{"compound": "Hf3TiO8", "space_group": "P-1", "system": "(010) surface, ending in 2 O over 2 O and 2 Hf", "method": "r²SCAN", "outward relaxation of surface O atoms relative to the slab center [Å]": -0.11}
{"compound": "FeB-type EuCu (101) surface", "system": "terminated by Eu over Eu and Cu", "method": "r²SCAN", "outward relaxation of surface Eu atoms relative to the slab center [Å]": -0.16}
{"compound": "hexagonal Ba₃N (21-30) surface", "space_group": "P6₃/mcm", "system": "terminated by a half layer of N over Ba", "method": "r2SCAN+rVV10", "outward relaxation of surface N atoms relative to the slab center [Å]": -2.61}
{"compound": "rhombohedral Ba₃(AsO₄)₂ (01-12) surface", "space_group": "R-3m", "system": "terminated by O over Ba", "method": "r²SCAN", "outward relaxation of surface O atoms relative to the slab center [Å]": 0.14}
{"compound": "monoclinic Cu₂GaSe₂S (010) surface", "space_group": "Cc", "system": "terminated by Cu over GaSeS", "method": "r²SCAN", "outward relaxation of surface Cu atoms relative to the slab center [Å]": -0.56}
{"compound": "tetragonal Au₂PdIn (111) surface", "space_group": "P4/mmm", "system": "terminated by Au₂PdIn over Au₂PdIn", "method": "r²SCAN", "outward relaxation of surface Pd atoms relative to the slab center [Å]": -0.16, "outward relaxation of surface Au atoms relative to the slab center [Å]": 0.04, "outward relaxation of surface In atoms relative to the slab center [Å]": 0.22}
{"compound": "YIrAl", "space_group": "Pnma", "system": "(001) surface, ending in Y over Ir", "method": "r²SCAN", "outward relaxation of surface Y atoms relative to the slab center [Å]": -0.04}
{"compound": "rhombohedral SrMnF₆ (11-20) surface", "space_group": "R-3m", "system": "terminated by 2 F over SrMnF₂", "method": "r2SCAN+U", "outward relaxation of surface F atoms relative to the slab center [Å]": 0.05}
{"compound": "tetragonal Rh₂MoO₆ (001) surface", "space_group": "P4₂/mnm", "system": "terminated by Rh over 2 O", "method": "r²SCAN", "outward relaxation of surface Rh atoms relative to the slab center [Å]": -0.12}
{"compound": "tetragonal Cu₂CrS₄ (001) surface", "space_group": "P-42m", "system": "terminated by 2 S over Cu₂Cr", "method": "r2SCAN+rVV10", "outward relaxation of surface S atoms relative to the slab center [Å]": 0.01}
{"compound": "cubic Y₃GaN (111) surface", "space_group": "Pm-3m", "system": "terminated by a half layer of N over Y₃Ga", "method": "r²SCAN", "outward relaxation of surface N atoms relative to the slab center [Å]": -0.35}
{"compound": "Mg3Pd4Ga", "space_group": "I4/mmm", "system": "(101) surface, ending in half a plane of Mg over Pd", "method": "r²SCAN", "outward relaxation of surface Mg atoms relative to the slab center [Å]": -0.07}
{"compound": "HgCd2SeS2", "space_group": "Cmc21", "system": "(310) surface, ending in HgCd2SeS2 over HgCd2SeS2", "method": "r2SCAN+rVV10", "outward relaxation of surface Cd atoms relative to the slab center [Å]": -0.61, "outward relaxation of surface S atoms relative to the slab center [Å]": 0.16, "outward relaxation of surface Se atoms relative to the slab center [Å]": 0.26, "outward relaxation of surface Hg atoms relative to the slab center [Å]": -0.62}
{"compound": "hexagonal-diamond Ge (0001) surface", "space_group": "P6₃/mmc", "system": "terminated by Ge over Ge", "method": "r²SCAN", "outward relaxation of surface Ge atoms relative to the slab center [Å]": 0.00}
{"compound": "EuAg5", "space_group": "P6/mmm", "system": "(10-11) surface, ending in half a plane of Ag over Ag and EuAg2", "method": "r²SCAN", "outward relaxation of surface Ag atoms relative to the slab center [Å]": -0.18}
{"compound": "monoclinic SrBi₂O₄ (201) surface", "space_group": "C2/m", "system": "terminated by Bi over O", "method": "r2SCAN+rVV10", "outward relaxation of surface Bi atoms relative to the slab center [Å]": 0.02}